Computed values

compound; space group; system; theory; remark; result; experiment
InGaAl2N4; I-4; -; HSE06@PBE; -; calculated smallest direct gap 3.103 eV; -
rhombohedral BrKO3; R3m; -; r2SCAN; -; "lattice constant a 5.953 Å; lattice constant c 8.268 Å; density 3.279 g/cm³; mean distance to the nearest neighbour 1.907 Å; shortest distance between two atoms 1.665 Å"; a = 6.015, c = 8.142 Å (KBrO3 type), density 3.24 g/cm³
Bi2NbSe8Ta; -; 2D sheet; HSE06; doubtful: it includes the strain energy of another functional's geometry; energy of mixing from BiTaSe4 and BiNbSe4 as such sheets -0.535 meV/atom; -
orthorhombic B2NbSc; Pmn2_1; (1 0 0) surface plane, 7.9 Å thick film; PBE; -; density of states within about 0.2 eV of the Fermi level 0.451 states/eV per atom; -